Computed values

Formula & Symmetry & Theory & Theoretical smallest direct gap [eV] \\
\hline
SSb$_{2}$Te$_{2}$ & R3m, #160 & HSE06@PBE & 0.646 \\